DFT results

## Bi₄Lu₃Ni₃ in I4̄3d
r2SCAN meta-GGA results
magnetic moment per atom: 0.00 μB/atom

## Au₂Bi₂Cs₂Sr in I4₁/amd
r2SCAN+rVV10 results
magnetic moment per atom: 0.00 μB/atom

## Ag₂Be₂S₅Sn in Cc
r2SCAN+rVV10 results
magnetic moment per atom: 0.00 μB/atom

## CCo₆Pd₃ in P6₃/mmc
r2SCAN meta-GGA results
magnetic moment per atom: 1.21 μB/atom

## Ni₂S₂Te in Pbcn
r2SCAN+rVV10 results
remark: the magnetic order is undecided
magnetic moment per atom: 0.00 μB/atom

## BiGaO₃ in P2₁/m
r2SCAN meta-GGA results
magnetic moment per atom: 0.00 μB/atom

## Mg₃N₄Ta₂ in Pmn2₁
r2SCAN meta-GGA results
magnetic moment per atom: 0.00 μB/atom

## ordered Ba₀.₅Ca₀.₅SnSb₂ in Cmme
r2SCAN meta-GGA results
magnetic moment per atom: 0.00 μB/atom

## CdMn₃O₄ in P4̄3m
r2SCAN+U results
magnetic moment per atom: 0.00 μB/atom

## C₂La₂Rh₃ in C2/m
r2SCAN meta-GGA results
magnetic moment per atom: 0.00 μB/atom

## Au₄Cu₂O₃ in Amm2
r2SCAN meta-GGA results
remark: the magnetic order is undecided
magnetic moment per atom: 0.06 μB/atom

## Ag₂InO₆Sb in P1̄
r2SCAN+rVV10 results
magnetic moment per atom: 0.00 μB/atom

## CoMgTe₃ in R3̄
r2SCAN+rVV10 results
magnetic moment per atom: 0.00 μB/atom

## Mo₄N₅Y in Pca2₁
r2SCAN meta-GGA results
magnetic moment per atom: 0.00 μB/atom

## FeRuSi in Pnma
DFT (PBEsol) results
magnetic moment per atom: 0.00 μB/atom

## divanadium trioxide in P2₁/c
r2SCAN+U results
magnetic moment per atom: 0.00 μB/atom